CuAgCdSnS2Se2 (P1) by AM05 => energy relative to the composition-weighted average of Ag2CdSnS2Se2 and Cu2CdSnS2Se2 in their C2 forms -1.757 meV atom⁻¹